We ran r²SCAN on TiTaN₂ (P-6m2) (on the lattice of HfTaN2) and found that its ρ_0λ within the basal plane is 18.72 10⁻¹⁶ Ω m² and its ρ × λ parallel to the c axis is 7.641 10⁻¹⁶ Ω m².